Simulation summary

Crystal	Case	Functional	Remark	log10 k_f(200 °C) in s⁻¹	log10 k_f(300 °C) in s⁻¹	log10 k_f(400 °C) in s⁻¹
CH3CH2OH(ads) → CH2CH2OH(ads) + H(ads) on Rh(111) at a CH2CHCH2 precoverage of 3.0 nm⁻²	1.01 nm² cell	harmonic transition-state theory on RPBE//rev-vdW-DF2	the reactant is unbound in this method, so this means little	-2.8	-0.3	1.4
the reaction BH2N(C(CH3)(NCH3))(CH3)* → BHN(C(CH3)(NCH3))(CH3)* + H* on Ru(10-11)	-	harmonic transition-state theory on rev-vdW-DF2	this method missed its lab check on barriers; a lower, chelated state may have been missed	12.0	12.3	12.4